Computed values

Compound & Symmetry & Method & Plasma frequency ω$_{p}$ [eV] & rms electron group velocity at E$_{F}$ [×10⁵ m/s] & Product of electrical resistivity ρ and carrier mean free path λ [×10⁻¹⁶ Ω m²] & Lowest Drude plasma frequency [eV] & Maximum Drude plasma frequency [eV] & Electrical resistivity times electron mean free path (ρ·λ) for transport along the best axis [×10⁻¹⁶ Ω m²] \\
\hline
HfTaC2 & R-3m & r²SCAN & 6.43 & 8.30 & 10.2 & 6.31 & 6.66 & 9.50 \\